{"compound": "LiNO3·3H2O", "space_group": "Cmcm", "measured": "density = 1550 kg/m³, or 1.55 g/cm³", "method": "r²SCAN+rVV10", "distance to the convex hull [meV per atom]": 1, "E_coh [eV/atom]": 3.75, "ρ_calc [g/cm3]": 1.69}